(11-20) SnSi2Ge3 surface in #156, 4.1 Å film, hydrogen-capped | DFT-PBE | distance between the slab's top and bottom atomic planes, not counting H 2.218 angstrom | shortest distance between non-H atoms 2.407 angstrom
TaVO5 in #11 | DFT-r2SCAN | minimum nearest-neighbour distance 1.600 angstrom
(010) SrSnS2 surface in #14, 11.7 Å film | DFT-r2SCAN | average nearest-neighbor distance ⟨dNN⟩ 2.680 angstrom | film thickness measured between the outermost atomic centers 8.877 angstrom | minimum nearest-neighbour distance 2.560 angstrom
ZnHgSSe in #25, In_Hg defect, 1 in 8 | DFT-PBEsol | substitution energy E_sub -0.14 eV